Computed values

According to r²SCAN, the (101) surface plane of tetragonal Th2SnN2 (thorium tin nitride) [I4/mmm] (remark: perhaps lowered by a distortion) has a γ_surf of 0.79 J m-2.